Calculated properties

r2SCAN run on RbOsO3 (R-3m) finished: average volume per atom = 14 Å3/atom
r2SCAN+rVV10 run on LiYbF4 (I41/a) finished: calculated energy band gap = 1.2 eV
r2SCAN run on K3TaTe4 (I-43m) finished: E_f = -1.0 eV atom⁻¹
HSE06 run on KMg4Sb3 (R-3m) finished: calculated min. direct gap = 1.38 eV